When an N atom (bonded to 2 C and Si, and to Cu of the surface) of intact adsorbed SiH3(NMe2) on bare Cu(111) (coverage 1.14 per nm²) is calculated with RPBE ΔSCF on r2SCAN+rVV10 geometries (remark: its lab check passed, but had no case like this), the core-level N 1s binding energy (from the Fermi level, calibrated to one measured line) is 398.98 eV.

When atomically adsorbed chlorine on CH3-covered NbSi2(10-12) (Si-terminated, initial CH3 coverage 7.8/nm²) (1.53 nm² cell) is calculated with RPBE//rev-vdW-DF2 (remark: the same calculation in rev-vdW-DF2 missed its lab check on clean surfaces; the surface itself rearranges; may include a further rebuilding of the surface), the adsorption energy (negative if bound) is -2.80 eV and the change in adsorption energy from the clean surface (positive if weaker) is 0.42 eV.

When polar orthorhombic HfO2 whose cation sites are 12.5% Y and 6.25% Ge, with 3.12% of the O sites vacant to compensate (stress-free, one quasi-random Hf26Y4Ge2O62 cell) is calculated with r²SCAN, the mean static permittivity (at fixed strain) is 23.0, the static permittivity along the long axis a (at fixed strain) is 19.4, the static permittivity along b (at fixed strain) is 23.6 and the static permittivity along the polar axis c (at fixed strain) is 25.9.

When the gas-phase abstraction pathway from Ta(CH3)3Cl2 + Cl to Ta(CH2)(CH3)2Cl2 + HCl is calculated with CCSD(T)//ωB97X-D3(BJ) (remark: the same calculation in ωB97M-V missed its lab check on activation energies; its basis overbinds saddles with such heavy atoms, so the barrier is probably too low), the activation enthalpy at 298 K (from separated reactants, doublet path) is -17.9 kJ/mol.

We ran GGA-PBEsol on randomly distributed Al_Si substitutional defects in cubic CoSi2 (cobalt disilicide) (Fm-3m) (5.8 per 100 lattice sites, or 9% of the Si sites) and found that its shortest distance from Al to the nearest Al is 2.68 Å, its shortest distance from Al to the nearest Co is 2.32 Å, its shortest distance from Al to the nearest Si is 2.62 Å, its shortest distance from Co to the nearest Co is 3.57 Å, its shortest distance from Co to the nearest Si is 2.25 Å and its shortest distance from Si to the nearest Si is 2.60 Å.

We ran r²SCAN on mercury at the magnesium position in MgO (magnesium monoxide) (net spin 1 μB at charge +1 and 0 μB at charge 0) (remark: such values missed their lab check) and found that its effective phonon energy (charge +1, along the +1/0 configuration coordinate) is 56 meV, its relaxation energy (charge 0, from the geometry of charge +1) is 0.99 eV, its Huang Rhys factor (charge 0, from the geometry of charge +1) is 14, its effective phonon energy (charge 0, along the +1/0 configuration coordinate) is 64 meV and its emission width at 0 K (electron capture at charge +1) is 0.67 eV.

We ran HSE06 on r2SCAN geometries on an In atom (bonded to 6 O at 2.12 to 2.30 Å) in amorphous oxide of In and Zn in the atomic ratio 1:2 (defect-free, quenched sample 6) (remark: such values missed their lab check, which had only other elements; a learned potential made the glass) and found that its quadrupole coupling C_Q of ¹¹⁵In is 112 MHz.

We ran DD-PBE0 on HSE06 geometries on gallium at the silicon position next to boron at the silicon position in 4H-carborundum (P63mc) (4H polytype, charge -1, spin 1/2, on the hexagonal site of Si and the hexagonal site of Si, about C1 symmetry, nucleus: Si with 4 C at 1.89 to 1.90 Å, 1.89 Å from the atom with the most spin) and found that its net spin on the atom (in its Voronoi cell) is 0.008 electrons.

We ran binary-encounter-Bethe (BEB) theory on G0W0 levels//ωB97X-D3(BJ) on gaseous BMeEt (name: ethyl(methyl)boron) (remark: not checked against measurements) and found that its electron energy at the peak of the ionization cross section is 69 eV.

We ran r2SCAN+rVV10 on the reaction O-H* + O-SiH(NMe2)2* → (O)2SiH(NMe2)* + HNMe2 (later ligand exchange; following O-H* + SiH(NMe2)3 → O-SiH(NMe2)2* + HNMe2; the grafted Si is bonded to one O of the surface) on monoclinic HfO2(001) bearing 7.6 bridging OH per nm² (hydroxylated) (1.06 nm² cell) and found that its highest occupied level of the slab (after the step, with any gaseous product gone, relative to vacuum) is -6.13 eV, its lowest unoccupied level of the slab (after the step, with any gaseous product gone, relative to vacuum) is -1.72 eV and its change in the cell's outward dipole (after the step, with any gaseous product gone, from the surface before the step) is -0.03 e Å.

We ran HISS on a Ge vacancy near the SiO2/Ge(001) interface (7.7 Å into the Ge from interface 1, at a site bonded to 4 Ge) (remark: one site in one model; not converged with the cell's size; the same calculation in HSE06 missed its lab check) and found that its effective correlation energy U (charge 0) is 0.16 eV, its effective correlation energy U (charge -1) is 0.31 eV, its effective correlation energy U (charge -2) is 0.37 eV and its effective correlation energy U (charge -3) is 0.38 eV.

When migration of the iodine interstitial in tetragonal Ti2N (dititanium nitride) (P42/mnm) is calculated with RPBE on rescaled r2SCAN geometries (remark: not checked against measurements; the lowest interstitial has a host atom off its site, which may take a high barrier to reach; in the undisturbed crystal it would dissolve less, bind to vacancies more strongly and perhaps move faster; the small cell strains the interstitial, raising its energy; the small cell strains the saddle, raising its energy; reaching this path from the most stable site may cost more), the migration barrier for diffusion along [001] (without zero-point energy) is 0.45 eV and the migration barrier for diffusion along [001] (with zero-point energy from r2SCAN) is 0.44 eV.

We ran HSE06 on magnesium at the gallium position next to beryllium at the gallium position in β-gallium sesquioxide (C2/m) (charge -1, spin 1/2, on the Ga site with 4 O at a mean 1.84 Å and the Ga site with 6 O at a mean 2.00 Å, about C1 symmetry, nucleus: Mg with 6 O at 2.00 to 2.17 Å, part of the defect, 2.17 Å from the atom with the most spin) (remark: the isotropic part lacks core polarization) and found that its principal ²⁵Mg hyperfine value (smallest in size) is 1.19 MHz, its principal ²⁵Mg hyperfine value (middle in size) is 1.90 MHz and its principal ²⁵Mg hyperfine value (largest in size) is 1.91 MHz.

When antisite nitrogen on the boron sublattice next to antisite boron on the nitrogen sublattice in hexagonal boron nitride (at the measured lattice, charge +1, spin 1/2, about Cs symmetry, nucleus: B with 3 N at 1.39 to 1.55 Å, 2.45 Å from the atom with the most spin) is calculated with HSE06 (remark: in a test radical the isotropic part was over 25% off the all-electron value), the principal ¹¹B hyperfine value (smallest in size) is -6.74 MHz, the principal ¹¹B hyperfine value (middle in size) is -9.35 MHz, the principal ¹¹B hyperfine value (largest in size) is -12.2 MHz and the core-polarization part of the isotropic ¹¹B hyperfine coupling is -0.24 MHz.

When a Zn atom (bonded to 4 O; 3.50 Å from the defect) at interstitial H (charge -1; as H on metal; nearest metals Zn at 1.6 Å, Zn at 2.0 Å, Zn at 3.2 Å, Ga at 3.2 Å and Zn at 3.5 Å) in amorphous Ga-Zn oxide (Ga:Zn = 1:1) is calculated with r²SCAN (remark: such values missed their lab check; a learned potential made the glass; usually not the lowest form at this charge), the quadrupole coupling C_Q of ⁶⁷Zn is 29.2 MHz and the field-gradient asymmetry η is 0.69.

When the reaction Si-H* + TaCl5 → Si-Cl* + TaHCl4 (ligand's swap with surface hydrogen) on H:Si(100)-2×1 with both atoms of every dimer singly terminated (1.18 nm² cell) is calculated with HSE06-D3(BJ)//r2SCAN+rVV10 with a ωB97M-V cluster correction (remark: not checked against measurements), the activation barrier (from the adsorbed state) is 1.07 eV, the transition-state energy (relative to the separated reactants) is 0.13 eV, the reverse barrier (from the adsorbed products) is 0.54 eV and the overall barrier (largest rise from any state to a later one, desorption included) is 1.12 eV.

When the ScN model cluster Sc(OH)F(H2O)-NHSc(OH)2(H2O) at the second transition state of its scandium–nitrogen bond scission by HCl in aqueous medium (3 further explicit waters, etchant at 1 mol/L, its parts already together, a path on which the metal first binds the new group; at this point: Sc-N breaks and H transfer) is calculated with ωB97M-V/SMD//B3LYP-D4, the Sc-N Wiberg bond order (bond to the leaving group) is 0.12, the intrinsic atomic orbital charge on the central Sc is 1.32 e and the intrinsic atomic orbital charge on the leaving N is -1.01 e.

We ran HSE06 on erbium at the antimony position in rhombohedral diantimony tritelluride (remark: this method missed its lab check) and found that its only stable charge is 0.00 e.

We ran r2SCAN+rVV10 with HSE06 band edges on interstitial potassium in α-dibismuth triselenide (in the growth that favours it most, with chemical potentials relative to the elements of -2.29 eV for K) (remark: a lower state may be missing; not converged with the cell's size; not checked against measurements) and found that its formation energy with Fermi level at valence band top (charge +1) is 0.68 eV and its formation energy with Fermi level in mid gap is 1.08 eV.

We ran LAK ΔSCF on r2SCAN geometries on an O atom (bonded to 1 Si at 1.60 Å and 1 La at 2.20 Å with an angle of 137°; bonded to the added La; 4.5 Å into the amorphous SiO2 from the electrode's outer plane) at La on Si's site (3.0 Å into the amorphous SiO2 from the electrode's outer plane) in a stack of a-SiO2 between two W(110) contacts (1.8 extra O/nm²) (remark: atoms' shifts narrowly missed their lab check; one small model of the interface; the stack has a lower, rebuilt form; includes a wider rearrangement of the stack; atoms move off their sites; the oxide's binding energies are probably too high) and found that its core-level O 1s binding energy (from the Fermi level, calibrated to one measured line) is 530.73 eV.

When the band of the wag of CH2 bonded to C and Ru (2 modes per cell) at the reacting site after the step Ru(dmbd)(CO)3 → Ru(dmbd)(CO)2* + CO* (dmbd = 2,3-dimethylbutadiene) on clean (110) surface of tungsten (1.1 nm² cell) is calculated with r2SCAN+rVV10 (remark: such values missed their lab check in r2SCAN+rVV10; the product may have lower forms), the harmonic wavenumber (intensity-weighted mean) is 925 cm-1 and the harmonic wavenumber with D in place of H is 717 cm-1.

When the gas-phase dissociative electron attachment e⁻ + Sn(iPr)(NMe2) → Sn(iPr) + NMe2⁻ is calculated with CCSD(T)//ωB97X-D3(BJ) (remark: not checked against measurements), the thermochemical threshold energy at 0 K is 2.33 eV.

We ran HSE06 ΔSCF on a Si atom (bonded to 2 N at 1.81 to 1.85 Å and 2 Si at 2.25 to 2.32 Å; 1.1 Å from the defect's centre; 3.7 Å into the amorphous Si3N4 from the interface at the N face (000-1) of Al0.25Ga0.75N) at an N vacancy (charge -1; 3.7 Å into the amorphous Si3N4 from the interface at the N face (000-1) of Al0.25Ga0.75N) in a stack of Si3N4/Al0.25Ga0.75N stack with interfaces on the polar Al0.25Ga0.75N faces (remark: atoms' shifts narrowly missed their lab check; one small model of the interface; the frozen core made Si's shifts 12% too large in test molecules) and found that its core-level Si 2p binding-energy shift (relative to the mean line inside the amorphous Si3N4 without the defect) is -1.30 eV.

When the gas-phase reaction Rh(iPr-amd)3 + NH3 → Rh(NH2)(iPr-amd)2 + HiPr-amd (iPr-amd: N,N'-diisopropylacetamidinato) is calculated with transition-state theory on r2SCAN-D4//PBE0-D3(BJ) (remark: not checked against measurements; the saddle lies below the separated products; the barrier from the reactants' complex may be much higher), the log10 of the rate per molecule in s⁻¹ under 100 Pa of the co-reactant (200 °C) is -1.4, the log10 of the rate per molecule in s⁻¹ under 100 Pa of the co-reactant (300 °C) is 0.9 and the log10 of the rate per molecule in s⁻¹ under 100 Pa of the co-reactant (400 °C) is 1.8.

We ran HSE06 (partly with r2SCAN force constants) + T-matrix on substitutional tungsten in cubic diamond (carbon) (charge -1, 1 unpaired electron) (remark: not checked against measurements; leaves out scattering by the defect's spin or reorientation; rough, as its electronic state depends on the k-points; the force constants are rough) and found that its lowest resonant phonon-scattering frequency (sharp or broad, from the scattering phase shifts) is 4.0 THz.

We ran HISS on As on Ga's site near the interface of Al2O3 on As-terminated In0.5Ga0.5As(001) (5.5 Å into the In0.5Ga0.5As from interface 1, the upper As-terminated (001) face of In0.5Ga0.5As against Al2O3) (remark: one site in one model; shallow levels aren't counted) and found that its stable charge with the Fermi level at the VBM of In0.5Ga0.5As is 2 e and its stable charge with the Fermi level at the CBM of In0.5Ga0.5As is 0.00 e.

When tetragonal SrTiO3(001) (TiO2 termination), clean at the outset, carrying 9.9 adsorbed HCl per nm² (1.21 nm² cell) is calculated with r2SCAN+rVV10 (remark: a rebuilt layer, which a real surface needn't reach), the shift of the vacuum level from the unmodified surface (against the potential deep in the slab) is 1.73 eV.

We ran GGA-PBEsol on Nb diffusion along the Σ7 (21-30)[0001] symmetric tilt grain boundary in hcp Ru (remark: the same calculation in r2SCAN missed its lab check; may depend on the cell's width) and found that its migration barrier of the Nb interstitial or interstitialcy (along [0001]) is 2.37 eV and its migration barrier of the Nb interstitial or interstitialcy (along [4-510]) is 4.09 eV.

We ran r²SCAN on an O atom (bonded to 2 In and 1 Ga; 2.76 Å from the defect) at interstitial H (charge -1; as H on metal; nearest metals In at 2.0 Å, In at 2.0 Å, Ga at 2.6 Å, Zn at 3.2 Å and In at 3.3 Å) in amorphous In-Ga-Zn oxide (In:Ga:Zn = 2:3:1) (remark: not checked against measurements; a learned potential made the glass; usually not the lowest form at this charge; without the cell's charged background, about 0.2 eV higher per unit of positive charge; with the core hole its sign may differ) and found that its initial-state O 1s binding-energy shift (relative to its element's mean in the defect-free film) is -0.29 eV and its initial-state O 1s binding-energy shift (relative to the same atom without the defect) is -0.04 eV.

We ran HSE06 on interstitial H near the interface of SiO2 on Si0.5Ge0.5(001) strained to Si (0.6 Å into the amorphous SiO2 from interface 1, bonded to 1 Si at charge +1, bonded to 1 Si at charge -1) (remark: one site in one model; its rebonding leaves an atom further out short of a bond) and found that its net spin moment (charge state -1) is 0.00 μB, its length of the H atom's shortest bond, to Si (charge state -1) is 1.483 Å and its intrinsic atomic orbital (IAO) charge of the H atom (charge state -1) is -0.16 e.

When Li and Ti co-doped wurtzite AlN (8.33% and 16.7% of cation sites, respectively) (stress-free, one quasi-random Al36Ti8Li4N48 cell) is calculated with r2SCAN+rVV10, the mean bond length of Li is 2.035 Å.

We ran harmonic transition-state theory on rev-vdW-DF2 on SiH3Cl* → SiH3* + Cl* on Ni/Si-terminated NiSi(111) with 1.3 iPr-amd per nm² (1.54 nm² cell, iPr-amd: N,N'-diisopropylacetamidinate) (remark: this method missed its lab check on clean surfaces' barriers; an adsorbed state may be short-lived; only an estimate, as no saddle converged) and found that its log10 of the forward rate constant in s⁻¹ (200 °C) is 9.8, its log10 of the forward rate constant in s⁻¹ (300 °C) is 10.1 and its log10 of the forward rate constant in s⁻¹ (400 °C) is 10.3.